Calculated properties

Q: What does r²SCAN give for an O dopant on a N site (O_N) (next to 3 Nb and 3 Ti) in trigonal Nb₂TiZrN₄ (space group No. 156) (1 in 16)?
A: The energy of substitution is -1.64 eV.

Task: estimate the r²SCAN+D3(BJ) result for orthorhombic SnTi₂ (space group No. 63).
Answer: ΔH_f -0.38 eV per atom

Task: estimate the PET-MAD-S 1.6 (machine-learned potential) result for ZrNbV4Ir2 (space group Pm).
Answer: bulk modulus K 184 GPa

Q: What does r²SCAN+rVV10 give for neutral antisite Ga on the Se sublattice (Ga_Se) (site 1 of 3) in rhombohedral Ga₃InSe₃S (space group No. 160) (32-atom cell) (remark: doubtful: the moment doesn't fit the electron count, so bands are partly filled on this k-mesh)?
A: The net spin magnetic moment per cell is 0.778 μB and the largest single-site spin moment (m_max) is 0.141 μB.